{"formula": "elementary step cyclo[C(CCH)CHCHCHCHCH]* → cyclo[C(CCH)CCHCHCHCH]* + H* on the Mo(110) surface", "xc": "harmonic transition-state theory on r2SCAN+rVV10//rev-vdW-DF2", "remark": "the same calculation in rev-vdW-DF2 missed its lab check on barriers", "log10 k_f(200 °C) in s⁻¹": 3.1, "log10 k_f(300 °C) in s⁻¹": 4.9, "log10 k_f(400 °C) in s⁻¹": 6.1, "log₁₀(k_−1/s⁻¹), reverse step, per site with θ = 1 for each reacting adsorbate, T = 300 °C": 5.2, "log10 γ at 300 °C, γ = reaction probability per gas-surface collision": 0.0}
{"formula": "CHNH(ads) → HCN(ads) + H(ads) on Al3Sc(111) with mixed Al/Sc termination", "xc": "harmonic transition-state theory on r2SCAN+rVV10//rev-vdW-DF2", "remark": "the same calculation in rev-vdW-DF2 missed its lab check on barriers", "log10 k_f(200 °C) in s⁻¹": 1.3, "log10 k_f(300 °C) in s⁻¹": 3.4, "log10 k_f(400 °C) in s⁻¹": 4.9, "log₁₀(k_−1/s⁻¹), reverse step, per site with θ = 1 for each reacting adsorbate, T = 300 °C": 2.8}
{"formula": "ring-opening reaction of cyclo[C(CCH)CCCHCH]* to adsorbed CHCC(C)CHCHC over Ir(211)", "xc": "harmonic transition-state theory on rev-vdW-DF2", "remark": "this method missed its lab check on barriers", "log10 k_f(200 °C) in s⁻¹": 3.5, "log10 k_f(300 °C) in s⁻¹": 5.2, "log10 k_f(400 °C) in s⁻¹": 6.4, "base-10 logarithm of the reverse reaction rate constant in s⁻¹ at 300 °C": 1.9}
{"formula": "reaction Ru(dmbd)(CO)3* → Ru(CO)3* + dmbd* on Ru(0001) precovered with 7.5 O per nm²", "case": "1.59 nm² cell, dmbd: 2,3-dimethylbutadiene", "xc": "harmonic transition-state theory on r2SCAN+rVV10//rev-vdW-DF2", "remark": "the same calculation in rev-vdW-DF2 missed its lab check on clean surfaces' barriers; an adsorbed state may be short-lived; a lower path may have been missed; only an estimate, as no saddle converged; may be too fast, as any rise to the separated fragments isn't counted", "log10 k_f(200 °C) in s⁻¹": -4.8, "log10 k_f(300 °C) in s⁻¹": -1.2, "log10 k_f(400 °C) in s⁻¹": 1.3}